Computed values

| crystal | system | theory | remark | reaction enthalpy at 298 K [eV] |
|---|---|---|---|---|
| reaction Mo(acac)3(g) + 6 O3(g) → Mo(s) + 9 CO2(g) + 6 CO(g) + 21/2 H2(g) | acac: acetylacetonate | ωB97M-V with measured sublimation enthalpies | this method missed its lab check | -41.22 |
| reaction Ru(Me-amd)2(CO)2(g) + 2 H2(g) → Ru(s) + 2 CH3CHNCH3(g) + C2H2(g) + 2 CO(g) + 2 NH3(g) | Me-amd: N,N'-dimethylacetamidinate | ωB97M(2) with measured sublimation enthalpies | the same calculation in ωB97M-V missed its lab check | 2.94 |